According to PBEsol+D3(BJ), Cd₂Hg₂Se₂STe (Pm) has an energy of mixing ΔE_mix (reference states: Cd₂Hg₂Se₃Te and Cd₂Hg₂S₃Te, both in space group Pm) of 1.946 meV atom⁻¹.